{"formula": "F1 La1 Se2", "sg": "Imma", "xc": "r²SCAN", "electric field gradient V_zz at La [×10²¹ V/m²]": 9.97, "(V_xx − V_yy)/V_zz at the La site": 0.99, "magnitude of C_Q(La) [MHz]": 49.7, "highest-frequency La NQR line [MHz]": 9.51, "electric field gradient V_zz at F [×10²¹ V/m²]": -2.96, "(V_xx − V_yy)/V_zz at the F site": 0.12}